DFT results

Within DFT (r2SCAN), an O atom (of a hydroxyl; neighbours Ga at 2.00 Å (which has 5 O), Zn at 2.04 Å (5 O), In at 2.31 Å (5 O); H at 0.972 Å; 0.97 Å from the defect) at interstitial H (charge -1; as a hydroxyl; nearest metals Ga at 2.3 Å, Ga at 2.4 Å, Zn at 2.4 Å, In at 2.6 Å and Zn at 2.7 Å) in am-InGaZnO4 (remark: such values missed their lab check; a learned potential made the glass; it may ionize in a larger cell; metals trap two of the electrons, and in HSE06 such forms are almost never as stable as charge +1; includes a lasting rearrangement of the glass) is found to have a quadrupole coupling C_Q of ¹⁷O of -6.59 MHz and a field-gradient asymmetry η of 0.32.